First-principles data

The reaction Si-N + H2O → Si-OH + H-N of one molecule with one Si-N bond in a-SiCN:H (21 at.% H, Si₄₆N₃₂C₂₆H₂₈) (one representative 1.79 Å bond, attacked Si coordinated by 3 N and 1 C, leaving N by 3 Si at 116° and 120° to that bond) was studied in PBE0-D3(BJ) on r2SCAN+rVV10 geometries (remark: not checked against measurements; the glass is a bond-switching model; this glass's gap and easiest reactions may be those of defects), where its relative energy ΔE of the reactant complex (free gas + empty glass = 0) equals -0.55 eV. gaseous AlOF⁺ (doublet, cation of: fluorooxoaluminium) was studied in ωB97X-D3(BJ), where its mode 1 harmonic frequency (4 modes sorted low to high) equals 170 1/cm, its mode 2 harmonic frequency (4 modes sorted low to high) equals 186 1/cm, its mode 3 harmonic frequency (4 modes sorted low to high) equals 728 1/cm and its mode 4 harmonic frequency (4 modes sorted low to high) equals 1105 1/cm. the elementary step AlH(CH₃)₂Cl* + ScCl₂* → Al(CH₃)₂Cl* + ScHCl₂* on Al/Sc-terminated Al₃Sc(111) was studied in harmonic transition-state theory on optB88-vdW//rev-vdW-DF2 (remark: the same calculation in rev-vdW-DF2 missed its lab check on barriers; the barrier may be too low, as DFT didn't follow the whole path), where its lg(k_rev/s⁻¹) at 300 °C, site-normalised, unit coverages equals 12.1. Within PBE0-D3(BJ), the gas-phase reaction Al(CH3CH(CH2)CH3)2I → Al(CH3CH(CH2)CH3)I + CH3CH(CH2)CH3 (remark: not checked against measurements) is found to have a 298 K enthalpy of reaction of 307.9 kJ mol⁻¹ and an entropy of reaction at 298 K and 1 bar of 205 J/(mol K). the acid dissociation [Si(H₃SiO₄)₂(OH)₂] ⇌ [Si(H₂SiO₄)(H₃SiO₄)(OH)₂]⁻ + H⁺ in water (ligand, in any protonation state: silicate) was studied in ωB97M-V/C-PCM//B3LYP-D4 with no outer waters and a literature proton hydration energy (remark: the same calculation in ωB97M-V/SMD missed its lab check), where its acid dissociation constant (pKa) at 25 °C equals 8.1. Within DD-r2SCAN, the point defect Y_Hf in hafnium dioxide [Pca2₁] (M_tot = 1 μ_B at q = 0, M_tot = 0 μ_B at q = -1) (remark: the same atoms are lower as another defect; such values missed their lab check) is found to have a vertical emission energy for radiative capture of an electron by the defect in charge state 0 of 4.52 eV and a vertical photoionisation energy for hole release from charge state 0 of 2.36 eV. GaAs (F-43m) with Mg on 3.7% of the Ga sites (8.1×10²⁰ cm⁻³) (periodic array of neutral dopants, at the undoped r2SCAN lattice, no spin-orbit coupling) was studied in LAK on r2SCAN geometries (remark: not checked against measurements), where its valence band maximum minus Fermi energy for the pristine crystal with an equal number of holes in the rigid-band picture equals 0.247 eV and its density of states at EF with the host bands unperturbed and EF shifted to give the same hole concentration equals 5.2e+21 per eV per cm³. the gas-phase reaction SbH2(SiMe3) → SbH2 + SiMe3 was studied in CCSD(T)//PBE0-D3(BJ), where its BDE at 298 K equals 256.2 kJ mol⁻¹. Within HSE06-D3(BJ)//r2SCAN+rVV10, the reaction Al(HCOO)2* + F* → Al vacancy + AlF(HCOO)2(g) at a top Al atom (originally bonded to 4 F and 2 O) on glassy AlOF (restructured surface, 1.39 nm² supercell) (remark: not checked against measurements; a state may be metastable; one site of one small amorphous model) is found to have a desorption energy of the volatile etch product of 5.82 eV. Within rev-vdW-DF2//r2SCAN+rVV10, AlMe2Cl adsorbed on hydroxylated monoclinic ZrO2(001), with 7.5 bridging OH per nm² (intact molecule, surface coverage 0.93 nm^-2) (remark: not checked against measurements; counts from the monomer, though the vapour can be largely dimers) is found to have a ΔE_ads (negative means binding) of -1.88 eV. The point defect Sn_Sr in tausonite (strontium titanium oxide) was studied in HSE06 (remark: a further charge may be stable), where its highest stable charge state equals 2 e and its minimum stable charge state equals 0.00 e. gaseous SiMe2(OSiH3)⁻ (singlet, anion of: dimethyl(siloxo)silicon) was studied in ωB97X-D3(BJ), where its q_Hirshfeld(central Si) equals -0.06 e, its net Hirshfeld charge of each methyl (CH3) ligand equals -0.25 e and its Hirshfeld charge on the siloxo ligand equals -0.44 e.